{"formula": "InGaZnO₄ in the amorphous phase", "case": "O atom (bonded to 2 In and 1 Zn at 1.88 to 2.10 Å), defect-free quenched configuration #3", "xc": "LAK on r2SCAN geometries", "remark": "such values missed their lab check; a learned potential made the glass", "NQCC C_Q for ¹⁷O [MHz]": 4.60}